At the PET-OMat-S+D3(BJ) (machine-learned potential) level, an indium dopant on a silicon site (In(Si)) in ordered Ge1.5Si1.5N4 (space group R3) (1 out of 6) shows a substitution energy of 3.9 eV. According to revPBE, neutral antisite sulfur on the aluminum sublattice (S(Al)) in Al2S3 (space group R-3c) (30-atom host supercell, S-rich regime) (remark: doubtful: it includes the strain energy of another functional's geometry) has a defect formation energy of 2.9 eV.